Calculated properties

With r2SCAN+rVV10, we obtain for a free-standing (101) film of 3 cation layers cut from rutile (P42/mnm) SnO2 (bare) (remark: not checked against measurements) a mean interplanar spacing of cation planes 1 and 2 over both film surfaces, indexed from each surface inwards of 2.620 angstrom.
Calculations on a free-standing (100) film of 6 cation layers cut from cubic (fluorite, Fm-3m) CeO2 (with 1 × (3 O replaced by 2 N) on each face per 29 Å² cell) with r2SCAN+rVV10 (remark: not checked against measurements) yield a mean interplanar spacing of cation planes 1 and 2 over both film surfaces, indexed from each surface inwards of 2.556 angstrom, a mean interplanar spacing of cation planes 2 and 3 over both film surfaces, indexed from each surface inwards of 2.705 angstrom and a mean interplanar spacing of cation planes 3 and 4 over both film surfaces, indexed from each surface inwards of 2.712 angstrom.